DFT results

Crystal, Case, Theory, Principal ⁷Li hyperfine value (smallest in size) [MHz], Principal ⁷Li hyperfine value (middle in size) [MHz], Principal ⁷Li hyperfine value (largest in size) [MHz]
β-Ga2O3, "lithium substituting for gallium complexed with zinc substituting for gallium, charge 0, spin 1/2, on the Ga site with 4 O at a mean 1.84 Å and the Ga site with 4 O at a mean 1.84 Å, about C1 symmetry, nucleus: Li with 4 O at 1.85 to 2.11 Å, part of the defect, 1.93 Å from the atom with the most spin", HSE06, 1.93, -4.82, -5.79